We ran BKS (force field) on low quartz (silicon dioxide) and found that its energy relative to the P1 structure is -220.4 meV/atom.
When rhombohedral potassium iodate (started as R3) is calculated with r²SCAN, the energy relative to the P1 structure is 7.30 meV/atom.
We ran GGA-PBEsol on ordered Ge0.125Si0.875 (P-43m) and found that its energy relative to the P1 structure is 0.56 meV/atom.